DFT results

Within HSE06 hybrid DFT, Zn_Al–Y_Al in sapphire (aluminum(III) oxide) (charge 0, spin 1/2, about C1 symmetry, nucleus: O with 2 Al at 1.83 to 1.90 Å, 1 Zn at 2.05 Å and 1 Y at 2.10 Å, 2.3 Å from the atom with the most spin) is found to have an oxygen-17 hyperfine interaction tensor eigenvalue closest to zero of -12.5 MHz, an intermediate-magnitude principal value of the ¹⁷O hyperfine tensor of -13.0 MHz, an oxygen-17 hyperfine interaction tensor eigenvalue farthest from zero of -103 MHz and a core spin-polarisation contribution to A_iso(¹⁷O) of 24.9 MHz. Within HSE06 hybrid DFT, Ta_Hf–In_Hf in monoclinic hafnium(IV) oxide (charge -1, spin 1/2, about C1 symmetry, nucleus: O with 3 Hf at 2.16 to 2.25 Å and 1 Ta at 2.17 Å, 2.17 Å from the atom with the most spin) is found to have an oxygen-17 hyperfine interaction tensor eigenvalue closest to zero of 4.91 MHz, an intermediate-magnitude principal value of the ¹⁷O hyperfine tensor of 5.78 MHz, an oxygen-17 hyperfine interaction tensor eigenvalue farthest from zero of -6.54 MHz and a core spin-polarisation contribution to A_iso(¹⁷O) of 1.79 MHz.